Computed values

Q: What does rev-vdW-DF2 with HSE06 band edges give for Er on Sn's site in α-SnO (P4/nmm) (with the pure elements as reservoirs) (remark: an unsure finite-size correction; the guest's 4f shell is frozen; not checked against measurements)?
A: The formation energy with the Fermi level at midgap is -3.19 eV and the favored charge state for the Fermi level at the gap center is 1 e.

Task: estimate the HSE06 ΔSCF on r2SCAN+rVV10 geometries result for a Mo atom (bonded to 6 C) of intact adsorbed Mo(CO)6 on clean monoclinic HfO2(-111) slab (adsorption density 0.76 nm⁻²) (remark: its lab check passed, but had no case like this; its calibration, in a metal, may not carry over; less sure for a transition metal in a compound).
Answer: EB(Mo 3d5/2) (adsorbate-free surface E_vac = 0, calibrated to one experimental line) 233.22 eV

Task: estimate the HSE06 hybrid DFT result for B at the Si position (BSi) in α-quartz O2Si (P3221) (charge +1, spin 1, about C2 symmetry, nucleus: O with 2 Si at 1.59 to 1.63 Å, 2.61 Å from the atom with the most spin, mean of 2 alike) (remark: a lower, rearranged state exists; HSE06, which gave the structure, may spread the hole too far).
Answer: isotropic ¹⁷O HFCC -2.37 MHz, anisotropic ¹⁷O hyperfine coupling constant b (A∥ = a + 2b) -4.59 MHz, nuclear quadrupole coupling constant of ¹⁷O -5.50 MHz, nuclear quadrupole coupling asymmetry η 0.34, integrated spin magnetization in the atom's Voronoi volume 0.049 electrons and spin-up minus spin-down s occupation in the atom's PAW sphere 0.001 electrons

Q: What does ωB97X-D3(BJ) give for gaseous ZrF4(NMe3)⁻ (doublet, anion of: tetrafluoro(trimethylamine)zirconium) (remark: the ion is at best metastable)?
A: The zero-point vibrational energy (ZPVE) is 3.536 eV.

Task: estimate the vdW-DF2 result for AlMeCl2 adsorbed on bare RuAl(110) (adsorbed as the whole molecule, 1.00 per square nanometre) (remark: at best metastable, as a reacted form is lower in r2SCAN+rVV10).
Answer: length of the shortest adsorbate-to-surface Al-Ru bond 2.81 angstrom

Q: What does transition-state theory on r2SCAN+rVV10 give for the reaction O-H* + HfCp2Me2 → O-Hf(C5H5)Me2* + CpH (HfCp2Me2 = bis(cyclopentadienyl)dimethylhafnium) on hydroxylated monoclinic ZrO2 (-111) surface with a bridging OH density of 4.5 nm⁻² (supercell area 1.33 nm², p_gas = 10 Pa) (remark: this method missed its lab check on sticking probabilities; a lower path may exist; includes a rearrangement of the surface; with estimated vibrations)?
A: The log₁₀ of the net reaction rate per surface site (s⁻¹) at 150 °C, side reactions ignored is 1.6, the log₁₀ of the net reaction rate per surface site (s⁻¹) at 250 °C, side reactions ignored is 0.9, the log₁₀ of the net reaction rate per surface site (s⁻¹) at 350 °C, side reactions ignored is 0.4 and the log₁₀ of the net reaction rate per surface site (s⁻¹) at 450 °C, side reactions ignored is 0.1.

Q: What does transition-state theory on ωB97M-V//r2SCAN+rVV10 (no better than guessing on published processes) give for the initial uptake of MoOCl4 with no inhibitor on non-crystalline MoO3 bearing 4.1 surface OH per nm² as a stand-in for the native oxide of Mo metal in comparison with non-crystalline SiO2 bearing 4.1 surface OH per nm² (precursor supplied at 10 Pa) (remark: r2SCAN+rVV10 missed its lab check on sticking probabilities; first steps on ideal surfaces, not a film's selectivity; one patch of a glass that a learned potential made; the limits are for a further step that takes 1 s or no time; the slab has a lower form; this approach missed its lab check on selectivity; uptake on oxidised Mo is rough)?
A: The lower-bound log₁₀ uptake-rate ratio, oxidised Mo/SiO2, at 250 °C is -8.8, the lower-bound log₁₀ uptake-rate ratio, oxidised Mo/SiO2, at 400 °C is -9.7, the lower-bound log₁₀ uptake-rate ratio, oxidised Mo/SiO2, at 550 °C is -10.2, the upper end of the estimated range of log10 of the oxidized Mo to SiO2 uptake rate ratio at 250 °C is -2.7, the upper end of the estimated range of log10 of the oxidized Mo to SiO2 uptake rate ratio at 400 °C is -2.0 and the upper end of the estimated range of log10 of the oxidized Mo to SiO2 uptake rate ratio at 550 °C is -1.5.

Task: estimate the transition-state theory on r2SCAN+rVV10 result for the reaction Ge-H* + ZnEt2 → Ge-ZnEt* + C2H6 (ligand exchange on a hydrogen-ended surface) on Ge(100)-(2×1), with one H on each dimer atom (1.28 nm² cell) (remark: not checked against measurements).
Answer: common logarithm of the rate constant in s⁻¹ for the adsorbed reactant to cross the barrier at 100 °C -1.7, common logarithm of the rate constant in s⁻¹ for the adsorbed reactant to cross the barrier at 200 °C 1.4, common logarithm of the rate constant in s⁻¹ for the adsorbed reactant to cross the barrier at 300 °C 3.4 and common logarithm of the rate constant in s⁻¹ for the adsorbed reactant to cross the barrier at 400 °C 4.8

Q: What does r2SCAN meta-GGA give for interstitial hydrogen in low-density amorphous InGaZnO4 (5.53 g/cm³) (N = 168 atoms, sample 4) (remark: a learned potential made the glass; not checked against measurements; the RPA puts such levels lower in energy; corrected for the glass's own relaxation)?
A: The (+1/-1) transition level below the conduction band minimum (most stable site for each charge state, hydride only for charge -1) is -0.91 eV and the (+1/-1) charge transition level below the conduction band minimum, between the most stable site of each charge state is -0.42 eV.

Task: estimate the B2GP-PLYP-D3(BJ)//ωB97X-D3(BJ) result for H⁺ fragment ion production via e⁻ + IrO2H2 → IrO2H + H⁺ + 2e⁻ in the gas phase (remark: not checked against measurements).
Answer: thermochemical threshold at 0 K 15.16 eV

Q: What does LC-ωPBE-D3(BJ)/SMD//B3LYP-D4 give for the aqueous oxidation of the Si-H bond of Si(OSiH3)3-H (a cluster model of silicon's native oxide) by H2O2 (explicit solvation by 3 extra waters, 1 molar etchant, oxidation in more than one elementary step) (remark: this method missed its lab check)?
A: The Gibbs free energy of activation ΔG‡ at 25 °C for the greatest climb from the reactants or any previously reached minimum is 143.9 kJ mol⁻¹ and the lg(k/s⁻¹) per bond from Eyring theory at 25 °C and c(etchant) = 1 mol/L is -12.4.

Task: estimate the DFT (PBEsol) result for Ba-doped, O-deficient tetragonal Hf0.5Zr0.5O2 (P42/nmc) with Ba on 3.12% of cation sites and compensating vacancies on 1.56% of O sites (film constrained in plane to the (001) net of the polar phase, biaxially strained by 0%, own lowest-energy orientation, alloy modeled by one Zr16Hf15BaO63 SQS) (remark: not checked against measurements; the tetragonal cell is distorted, and is tetragonal only on average).
Answer: shortest pseudocubic lattice parameter 5.037 angstrom, intermediate pseudocubic lattice parameter 5.115 angstrom and longest edge of the pseudocubic cell 5.262 angstrom